{"compound": "hexagonal C2SiW", "space_group": "P63mc", "system": "(11-20) facet, 4.7 Å film", "method": "r²SCAN", "remark": "doubtful", "average DOS within approximately ±0.2 eV of the Fermi level [states/eV per atom]": 0.290}